Crystal; Symmetry; System; Method; Remark; Result
SrPbCdO₂Cl₂; Cm, no. 8; V_Sr⁰, 28-atom supercell, referenced to the pure elements; r2SCAN meta-GGA; -; formation energy 8.76 eV
Cu₂ZnSiS₂Te₂; Fmm2, no. 42; Cl_S, 1 of 8 replaced; DFT (PBEsol); doubtful; "net spin moment of the cell 0.323 μB; largest spin moment on one atom 0.034 μB"
Heusler NbRu₂Al; -; Fe_Ru, 1 of 16 replaced; DFT-LDA; -; density of states within about 0.4 eV of the Fermi level 0.147 states/eV per atom
TaNb2SiC4; P3m1; neutral Ta vacancy, 32-atom cell; r2SCAN meta-GGA; -; density of states within about 0.4 eV of the Fermi level 0.372 states/eV per atom
ScNbP; Pnma; (010) surface, 3.5 Å film; DFT (PBEsol); -; density of states within about 0.2 eV of the Fermi level 0.977 states/eV per atom
Ga₂AlBAs₄ (010) surface; Cm, no. 8; 7.7 Å thick film; HSE06 hybrid DFT; -; calculated smallest direct gap 1.786 eV
Mg₄IrPtSi₂ (112̄0) surface; P6̄m2, no. 187; 10.5 Å thick film; DFT-LDA; doubtful: it includes the strain energy of another functional's geometry; surface energy 1.54 J/m²
ScRhCuAl (110) surface; F4̄3m, no. 216; 8.7 Å thick film; HSE06 hybrid DFT; -; work function 3.94 eV
Pd₃AuSn; -; thin (001)-oriented layer, approximately 9 Å thick, indexed in the ordered unit cell, with In on the outermost Sn sites; HISS; -; density of states within about 0.2 eV of the Fermi level 0.257 states/eV per atom
InAlGaAs₂Sb; P1, no. 1; -; DFT (PBEsol); doubtful: it relaxed to a cell whose proportions differ from the given one's by over 8%; formation energy -0.22 eV per atom
Hf₆NiTe₂; P31m, no. 157; V_Hf⁰ (11-fold site), 27-atom host supercell; HSE06 hybrid DFT; -; density of states within about 0.4 eV of the Fermi level 0.477 states/eV per atom
HfPtZn (100) surface; Cmcm, no. 63; 8.6 Å thick film; DFT (PBEsol); -; work function 4.55 eV
GaAl₄As₃Sb₂; I4̄m2, no. 119; Ge_Al (site 1 of 2), 1 of 20 replaced; HSE06 hybrid DFT; doubtful: it includes the strain energy of another functional's geometry; substitution energy 1.82 eV
Ru₃RhAl₈; C2/m, no. 12; -; DFT (PBEsol); -; volume 13.8 Å³ per atom
ordered LaP₀.₈Sb₀.₂; C2/m, no. 12; -; DFT (PBEsol); without LO-TO splitting; highest zone-center phonon frequency 255 cm⁻¹
MgCd₂STe₂ (112̄0) surface; P3m1, no. 156; 6.6 Å thick film; PET-MAD-S 1.6+D3(BJ) (machine-learned potential); -; surface energy 0.45 J/m²